Computed values

DFT (LDA) run on Cd₆Hg₂SeSTe₆ (R3m, #160) finished: mixing energy relative to Cd₃HgSeTe₃ and Cd₃HgSTe₃ in the R3m structure = 0.752 meV/atom